First-principles data

Task: estimate the rev-vdW-DF2 result for HCOOH adsorbed on Mo(321) precovered with 6.3 Br per nm² (1.11 nm² cell).
Answer: smallest bond length between O of the adsorbate and Mo of the surface 2.14 Å, smallest bond length between C of the adsorbate and Mo of the surface 2.34 Å, length of the O–C bond in the adsorbed state 1.44 Å, length of the C–H bond in the adsorbed state 1.11 Å and length of the O–H bond in the adsorbed state 1.00 Å